| Compound | Symmetry | Theory | Calculated minimum direct band gap (G0W0+SOC) [eV] | Calculated G0W0+SOC direct–fundamental gap difference [eV] |
|---|---|---|---|---|
| PdSeS | P212121 | G₀W₀@r2SCAN (with r2SCAN's spin-orbit coupling added) | 1.62 | 0.59 |